Computed values

BaFeAl4 (Pmma) | r²SCAN | average Ba Bader charge 1.12 e | average Fe Bader charge -3.61 e | average Al Bader charge 0.62 e
K2PaSi3O9 (P63/m) | r²SCAN | average K Bader charge 0.89 e | average Pa Bader charge 2.78 e | average Si Bader charge 3.32 e | average O Bader charge -1.61 e
FrBiS2 (R-3m) | r²SCAN+rVV10 | average Fr Bader charge 0.79 e | average Bi Bader charge 1.38 e | average S Bader charge -1.09 e
Hf2ZrCo2 (P4/mbm) | r²SCAN | average Hf Bader charge 1.22 e | average Zr Bader charge 0.84 e | average Co Bader charge -1.64 e
Sr3Au3Ga8 (C2/m) | r²SCAN | average Sr Bader charge 1.36 e | average Au Bader charge -1.15 e | average Ga Bader charge -0.08 e
Mg4NbPd5 (P4/mmm) | r²SCAN | average Mg Bader charge 1.57 e | average Nb Bader charge 1.03 e | average Pd Bader charge -1.47 e
NiP4 (P21/c) | r²SCAN | average Ni Bader charge 0.27 e | average P Bader charge -0.07 e
Sn2SbSe3 (Immm) | r²SCAN+rVV10 | average Sn Bader charge 0.88 e | average Sb Bader charge 0.68 e | average Se Bader charge -0.81 e